Within r2SCAN meta-GGA, monoclinic AlNbO$_{4}$ (C2/m, no. 12) is found to have a ΔH$_{f}$ of -3.1 eV atom⁻¹.

LiNbTcN$_{3}$ (Pnma, no. 62) (treated as non-magnetic) was studied in r2SCAN meta-GGA, where its ΔH$_{f}$ equals -0.8 eV atom⁻¹.

Within vdW-DF-cx, WMoS4 (P-6m2) is found to have a ΔH$_{f}$ of -0.9 eV atom⁻¹.

Within r²SCAN+rVV10, K$_{2}$Te$_{2}$ (Pbam, no. 55) is found to have a ΔH$_{f}$ of -1.0 eV atom⁻¹.

KTi₆Bi₂ (No. 123) was studied in r2SCAN meta-GGA, where its ΔH$_{f}$ equals -0.1 eV atom⁻¹.

Within r²SCAN+rVV10, chalcopyrite CdSiAs$_{2}$ is found to have a ΔH$_{f}$ of -0.2 eV atom⁻¹. Measurements on it find a formation enthalpy of -74.5 kJ/mol.

Within r2SCAN meta-GGA, NaBeB$_{3}$O$_{6}$ (Pna2$_{1}$, no. 33) is found to have a ΔH$_{f}$ of -2.6 eV atom⁻¹.

Within r²SCAN+rVV10, Li$_{7}$MgTe$_{2}$ (R3m, no. 160) is found to have a ΔH$_{f}$ of -0.6 eV atom⁻¹.

Within HSEsol, ZnSiSb2 (I-42d) is found to have a ΔH$_{f}$ of 0.0 eV atom⁻¹.

Within r2SCAN meta-GGA, Cs$_{2}$LiVO$_{4}$ (Cmc2$_{1}$, no. 36) is found to have a ΔH$_{f}$ of -2.5 eV atom⁻¹.

Within r²SCAN+rVV10, Mg$_{5}$OS$_{4}$ (P3m1, no. 156) is found to have a ΔH$_{f}$ of -1.8 eV atom⁻¹.

TiPoO$_{4}$ (C2/c, no. 15) was studied in r²SCANh, where its ΔH$_{f}$ equals -2.2 eV atom⁻¹.

Within r2SCAN meta-GGA, Au5HgSi (P4/mmm) is found to have a ΔH$_{f}$ of 0.0 eV atom⁻¹.

Within r2SCAN meta-GGA, SnIF (P2$_{1}$, no. 4) is found to have a ΔH$_{f}$ of -1.4 eV atom⁻¹.

Within r2SCAN meta-GGA, Cs2Se2S (Pmn21) is found to have a ΔH$_{f}$ of -1.0 eV atom⁻¹.

Sm$_{2}$Hg$_{2}$W$_{3}$O$_{12}$(SO$_{4}$) (P1, no. 1) was studied in r²SCAN+rVV10, where its ΔH$_{f}$ equals -2.3 eV atom⁻¹.

Within r²SCAN+U, NbV$_{3}$O$_{10}$ (Pc, no. 7) is found to have a ΔH$_{f}$ of -2.4 eV atom⁻¹.

Zr$_{5}$Pt$_{2}$Au$_{3}$In$_{3}$Sn$_{2}$ (Imm2, no. 44) was studied in HSEsol, where its ΔH$_{f}$ equals -0.8 eV atom⁻¹.

Within r²SCAN+D4, Hf$_{2}$Al$_{4}$C$_{5}$ (R-3m, no. 166) is found to have a ΔH$_{f}$ of -0.5 eV atom⁻¹.

Within r2SCAN meta-GGA, Cs2AgF4 (Cmce) is found to have a ΔH$_{f}$ of -2.3 eV atom⁻¹.

LaYTe$_{4}$S$_{2}$ (Amm2, no. 38) was studied in r²SCAN+rVV10, where its ΔH$_{f}$ equals -1.4 eV atom⁻¹.

Within r²SCAN+rVV10, MgZn4S5 (Imm2) is found to have a ΔH$_{f}$ of -1.1 eV atom⁻¹.

Within r²SCAN+rVV10, HgWAsPSe$_{2}$ (P3m1, no. 156) is found to have a ΔH$_{f}$ of -0.3 eV atom⁻¹.

Within r²SCAN+rVV10, BaAg$_{2}$SnTe$_{4}$ (I222, no. 23) is found to have a ΔH$_{f}$ of -0.6 eV atom⁻¹.

Within r2SCAN meta-GGA, CoZn$_{3}$ (R3, no. 146) is found to have a ΔH$_{f}$ of 0.0 eV atom⁻¹.

K$_{2}$SbAsS$_{4}$ (Pc, no. 7) was studied in r2SCAN meta-GGA, where its ΔH$_{f}$ equals -0.8 eV atom⁻¹.

Within DFT (PBEsol), rock-salt ScS (Fm-3m, no. 225) is found to have a ΔH$_{f}$ of -2.0 eV atom⁻¹. As measured, it has a formation enthalpy of -413 kJ/mol (NaCl type, 298 K).

Within r²SCAN+rVV10, CaHgSiS$_{4}$ (Ama2, no. 40) is found to have a ΔH$_{f}$ of -1.1 eV atom⁻¹.

ScSnS$_{2}$ (R-3m, no. 166) was studied in r²SCAN+rVV10, where its ΔH$_{f}$ equals -1.4 eV atom⁻¹.

ZnGa$_{2}$ZrN$_{4}$ (P3m1, no. 156) was studied in r2SCAN meta-GGA, where its ΔH$_{f}$ equals -0.9 eV atom⁻¹.

Tl3GeTe3 (R-3) was studied in r²SCAN+rVV10, where its ΔH$_{f}$ equals -0.3 eV atom⁻¹.

Within r2SCAN meta-GGA, Pb2ThS4 (I-42d) is found to have a ΔH$_{f}$ of -1.3 eV atom⁻¹.